Simulation summary

Formula, Space group, System, Method, Remark, Result
amorphous indium gallium oxide with an atomic In:Ga ratio of 1:2, -, "Ga atom (neighbours O at 1.87, 1.90, 1.93, 2.01 and 2.01 Å; nearest metal Ga at 2.80 Å; 2.31 Å from the defect) at interstitial H (charge +1; as a hydroxyl; nearest metals Ga at 2.3 Å, In at 2.7 Å, Ga at 3.1 Å, In at 3.3 Å and Ga at 3.3 Å)", HSE06 on r2SCAN geometries, such values missed their lab check; a learned potential made the glass, ⁷¹Ga QCC (C_Q) -20.8 MHz; quadrupole asymmetry parameter η 0.61
Hf(NH)Br4* + H* → Hf(NH)Br3* + HBr* on HfN(100) (Hf/N termination), -, -, rev-vdW-DF2, "this method missed its lab check; a much lower path may exist; the path's real top is probably higher; only an estimate, as no saddle converged; a reactant or product has no intact minimum", activation barrier with respect to the separately adsorbed reactants 2.29 eV
bare amorphous-InGaZnO4 surface, -, "band of the symmetric Zn-O stretch of O bonded to Al and two Zn (one mode per cell) at the reacting site after the step AlMe2* → AlMe* + Me* (earlier: AlMe3 monomer dissociates at its bond to Me), cell area 1.2 nm²", r2SCAN+rVV10, "such values missed their lab check in r2SCAN+rVV10; one small patch, and a learned potential made the glass; the product may have lower forms; less sure, as it couples to atoms that were held", harmonic wavenumber 393 1/cm; harmonic frequency with H replaced by D 385 1/cm
activated complex in the gas-phase protolytic reaction AlCl3 + CH3C(O)OH → Al(CH3C(O)O)Cl2 + HCl, -, singlet PES, ωB97X-D3(BJ), -, imaginary frequency magnitude 162 1/cm; sum of Hirshfeld charges on the atoms of the first reactant 0.05 e
gaseous SnCl3(OSiH3), -, name: trichloro(siloxo)tin, G0W0@ωB97X-D3(BJ)//ωB97X-D3(BJ), -, "ionisation energy of occupied level 1, counted from the highest, degenerate levels grouped 11.8 eV"
α-cristobalite SiO2(101) with a single-silanol density of 4.9 nm⁻², -, "reaction O-AlBr2* + H2O → O-AlBr(OH)* + HBr (co-reactant's ligand exchange; following O-H* + AlBr3 → O-AlBr2* + HBr; the grafted Al is bonded to one O and one OH of the surface), 1.63 nm² supercell", r2SCAN+rVV10, -, zero-point energy correction to the reaction energy (separated reactants to separated products) -0.06 eV
Al, Fm-3m, "randomly placed Ag atoms on Al sites, 12.0 per 100 lattice sites", r2SCAN on PBEsol geometries, -, "g(E_F), electronic density of states per atom at the Fermi level 0.36 states/(eV atom)"
"(110) face of hydroxylated rutile SnO2 (terminal OH: 4.7 nm⁻², bridging OH: 4.7 nm⁻²) with 7.0 OH nm⁻² replaced by Br", -, "removal of one surface atom as SnBr4(g), 1.29 nm² surface cell", rev-vdW-DF2//r2SCAN+rVV10, not checked against measurements; an upper bound; sensitive to the slab's thickness, "energy of removal at the most favourable site found, using surface ligands where any are needed 4.05 eV"